DFT results

Crystal & Case & Method & net magnetization [Bohr magnetons per atom] \\
\hline
B8 FeO & ε_[112̄0] = +4.5%, uniaxial & LDA & 0.00 \\